DFT results

| formula | symmetry | functional | Zr2S–Zr2Se mixing energy (P63/mmc endmembers as reference) [meV/atom] |
|---|---|---|---|
| orthorhombic ordered Zr2Se0.75S0.25 | No. 44 | GGA-PBEsol | 6.528 |